DFT results

Task: estimate the DFT-HSE06 result for InGa$_3$Al$_3$As$_7$ (R3m) (under biaxial strain of -0.75% in the (0001) plane).
Answer: mean electron mass 0.09 m_e

Task: estimate the DFT-HSE06 result for Tl$_2$NaSbO$_4$ (I-4).
Answer: mean electron mass 0.63 m_e